## single Cu adatom at an A-type step on Cu(111) with 50% Ni in the edge row, at every other site
transition-state theory on RPBE with r2SCAN+rVV10's prefactor results
remark: the same calculation in r2SCAN+rVV10 missed its lab check on barriers; the added element's arrangement is assumed
periphery-diffusion hopping rate per path along the foot of the step at 25 °C: 3.1e+06 s⁻¹
periphery-diffusion hopping rate per path along the foot of the step at 100 °C: 5.3e+07 s⁻¹
periphery-diffusion hopping rate per path along the foot of the step at 250 °C: 1.3e+09 s⁻¹
periphery-diffusion hopping rate per path along the foot of the step at 400 °C: 8.1e+09 s⁻¹

## single Cu adatom at a B step (with a triangular microfacet) of fcc Co(111)
transition-state theory on RPBE results
remark: the same calculation in r2SCAN+rVV10 missed its lab check on barriers
periphery-diffusion hopping rate per path along the foot of the step at 25 °C: 5e+07 s⁻¹
periphery-diffusion hopping rate per path along the foot of the step at 100 °C: 4.1e+08 s⁻¹
periphery-diffusion hopping rate per path along the foot of the step at 250 °C: 4.5e+09 s⁻¹
periphery-diffusion hopping rate per path along the foot of the step at 400 °C: 1.7e+10 s⁻¹

## single ruthenium adatom at a B step with a triangular microfacet on Ru(0001), with Mg in every third edge site
transition-state theory on RPBE with PBEsol's prefactor results
remark: the same calculation in r2SCAN+rVV10 missed its lab check on barriers; the adatom is metastable, as it's lower once it enters or rearranges the surface; functionals disagree on its spin; the added element's arrangement is assumed
periphery-diffusion hopping rate per path along the foot of the step at 25 °C: 1.5e-07 s⁻¹
periphery-diffusion hopping rate per path along the foot of the step at 100 °C: 0.0010 s⁻¹
periphery-diffusion hopping rate per path along the foot of the step at 250 °C: 25 s⁻¹
periphery-diffusion hopping rate per path along the foot of the step at 400 °C: 6500 s⁻¹

## single Ir adatom at an A-type step on Ir(111) with 50% Si in the edge row, at every other site
transition-state theory on RPBE with r2SCAN+rVV10's prefactor results
remark: the same calculation in r2SCAN+rVV10 missed its lab check on barriers; the added element's arrangement is assumed
periphery-diffusion hopping rate per path along the foot of the step at 25 °C: 3.5e-09 s⁻¹
periphery-diffusion hopping rate per path along the foot of the step at 100 °C: 5.7e-05 s⁻¹
periphery-diffusion hopping rate per path along the foot of the step at 250 °C: 3.6 s⁻¹
periphery-diffusion hopping rate per path along the foot of the step at 400 °C: 1600 s⁻¹

## single Mo adatom at a close-packed Mo(110) step with Ta occupying half of the edge sites in alternation
transition-state theory on RPBE with r2SCAN+rVV10's prefactor results
remark: the same calculation in r2SCAN+rVV10 missed its lab check on barriers; the added element's arrangement is assumed
periphery-diffusion hopping rate per path along the foot of the step at 25 °C: 24 s⁻¹
periphery-diffusion hopping rate per path along the foot of the step at 100 °C: 4000 s⁻¹
periphery-diffusion hopping rate per path along the foot of the step at 250 °C: 1.3e+06 s⁻¹
periphery-diffusion hopping rate per path along the foot of the step at 400 °C: 3.4e+07 s⁻¹

## a single Rh adatom at a close-packed step of Rh(100)
transition-state theory on RPBE with PBEsol's prefactor results
remark: the same calculation in r2SCAN+rVV10 missed its lab check on barriers
periphery-diffusion hopping rate per path along the foot of the step at 25 °C: 11 s⁻¹
periphery-diffusion hopping rate per path along the foot of the step at 100 °C: 2300 s⁻¹
periphery-diffusion hopping rate per path along the foot of the step at 250 °C: 1.1e+06 s⁻¹
periphery-diffusion hopping rate per path along the foot of the step at 400 °C: 3.3e+07 s⁻¹

## isolated Mo adatom at a close-packed step edge of Ta(110)
transition-state theory on PBEsol results
remark: the same calculation in r2SCAN+rVV10 missed its lab check on barriers
periphery-diffusion hopping rate per path along the foot of the step at 25 °C: 2000 s⁻¹
periphery-diffusion hopping rate per path along the foot of the step at 100 °C: 130000 s⁻¹
periphery-diffusion hopping rate per path along the foot of the step at 250 °C: 1.5e+07 s⁻¹
periphery-diffusion hopping rate per path along the foot of the step at 400 °C: 2.1e+08 s⁻¹

## lone Ag adatom at an A-type step edge on the Ag(111) surface
transition-state theory on PBEsol with r2SCAN+rVV10's prefactor results
remark: the same calculation in r2SCAN+rVV10 missed its lab check on barriers
periphery-diffusion hopping rate per path along the foot of the step at 25 °C: 1.5e+07 s⁻¹
periphery-diffusion hopping rate per path along the foot of the step at 100 °C: 1.7e+08 s⁻¹
periphery-diffusion hopping rate per path along the foot of the step at 250 °C: 2.6e+09 s⁻¹
periphery-diffusion hopping rate per path along the foot of the step at 400 °C: 1.2e+10 s⁻¹

## a single Pt adatom at a B step (with a triangular microfacet) of Pt(111)
transition-state theory on RPBE with PBEsol's prefactor results
remark: the same calculation in r2SCAN+rVV10 missed its lab check on barriers; the program warned about an electronic state
periphery-diffusion hopping rate per path along the foot of the step at 25 °C: 77 s⁻¹
periphery-diffusion hopping rate per path along the foot of the step at 100 °C: 9300 s⁻¹
periphery-diffusion hopping rate per path along the foot of the step at 250 °C: 2.2e+06 s⁻¹
periphery-diffusion hopping rate per path along the foot of the step at 400 °C: 4.5e+07 s⁻¹

## single Co adatom at an A step (with a square microfacet) of Al(111)
transition-state theory on RPBE with r2SCAN+rVV10's prefactor results
remark: the same calculation in r2SCAN+rVV10 missed its lab check on barriers; the adatom is metastable, as it's lower once it enters or rearranges the surface
periphery-diffusion hopping rate per path along the foot of the step at 25 °C: 0.048 s⁻¹
periphery-diffusion hopping rate per path along the foot of the step at 100 °C: 35 s⁻¹
periphery-diffusion hopping rate per path along the foot of the step at 250 °C: 65000 s⁻¹
periphery-diffusion hopping rate per path along the foot of the step at 400 °C: 4.2e+06 s⁻¹

## single Au adatom at a B-type step on Au(111)
transition-state theory on PBEsol with r2SCAN+rVV10's prefactor results
remark: the same calculation in r2SCAN+rVV10 missed its lab check on barriers
periphery-diffusion hopping rate per path along the foot of the step at 25 °C: 170000 s⁻¹
periphery-diffusion hopping rate per path along the foot of the step at 100 °C: 4.3e+06 s⁻¹
periphery-diffusion hopping rate per path along the foot of the step at 250 °C: 1.7e+08 s⁻¹
periphery-diffusion hopping rate per path along the foot of the step at 400 °C: 1.3e+09 s⁻¹